Compound	Symmetry	Case	Theory	Remark	Defect–defect interaction energy (negative if attractive) [eV]
Ag4Te11SI4	P1	close pair	PET-OMat-S (machine-learned potential)	-	-0.072
Cs6Li9S2Br13	Cm, #8	near configuration	r²SCAN	-	-2.097
H4Mn2P2SO9	P1, #1	dopant pair: middle	GGA-PBEsol	not the ground state; doubtful: the reference from which the result counts may be unsound	0.312
Zr7TaAu2C4As2	Cm, #8	widely separated impurity pair	r²SCAN	doubtful: the cell, or its vacuum, may be too small for this result	0.008
IrPt11Ag4	Ama2, #40	widely separated impurity pair	PET-OMat-S (machine-learned potential)	-	-0.006
Zn8BS9	R3m, #160	widely separated impurity pair	HSE	doubtful: it includes the strain energy of another functional's geometry	-0.258
Sc6Te5BrS6	C2/m, #12	near configuration	PET-OMat-S (machine-learned potential)	-	-0.701
MnMo5Ru2C4N4	P3m1, #156	near configuration	PET-OMat-S (machine-learned potential)	doubtful: the cells may differ in a second way, such as a distortion that only some of them made, so their differences needn't come from the stated change	-0.437
In6Se7S	C2/m, #12	near configuration	r2SCAN+rVV10	doubtful: it includes the strain energy of another functional's geometry	-0.006
La3Zn8GaIn3	P1, #1	near configuration	r2SCAN+SOC	doubtful: it includes the strain energy of another functional's geometry	0.053
Ta7PbW8	C2/m, #12	widely separated impurity pair	PET-OMat-S (machine-learned potential)	-	-0.039
Mg8C8GeN15	P1, #1	dopant pair: middle	HSE	doubtful: it includes the strain energy of another functional's geometry	-2.698
Fe3Nb3SO11	P1, #1	near configuration	MACE-MPA-0 (machine-learned potential)	not the ground state; doubtful: the cells may differ in a second way, such as a distortion that only some of them made, so their differences needn't come from the stated change	-0.808
Pt8ZrSn7	Pmm2, #25	dopant pair: middle	HSE	doubtful: it includes the strain energy of another functional's geometry	0.007
Be6Cd2Zn4Te11Br	Cm	middle pair	r2SCAN0	doubtful: it includes the strain energy of another functional's geometry	-1.739
Ag4Cd2Sn2Te7Se	P1, #1	near configuration	revPBE0	doubtful: it includes the strain energy of another functional's geometry	-0.011
Cu4Hg2Sn2Te7I	P1	close pair	GGA-PBEsol	-	-0.086
Ga6Al3As5TeSb3	Cm, #8	near configuration	GGA-PBEsol	doubtful: the cells may differ in a second way, such as a distortion that only some of them made, so their differences needn't come from the stated change	0.183
Ge7SbSi16	P-3m1	far pair	GGA-PBEsol	-	0.131
Bi2Si3O8Br	P1, #1	widely separated impurity pair	r2SCAN+rVV10	doubtful: the cells may be in different spin or electronic states, so their differences needn't come from the stated change	-4.657
Mg7CdRh4	C2, #5	dopant pair: middle	PET-OMAD-S (machine-learned potential)	-	0.006
Hf6Ta4Ga5Ge	Amm2, #38	widely separated impurity pair	PET-OMat-S (machine-learned potential)	-	0.004
Ca4Pt8Al5GaSi2	Cmm2, #35	widely separated impurity pair	MS-B86bl	doubtful: it includes the strain energy of another functional's geometry	0.000
Hf8AgAu7In8	Fmm2, #42	near configuration	GGA-PBEsol	-	0.000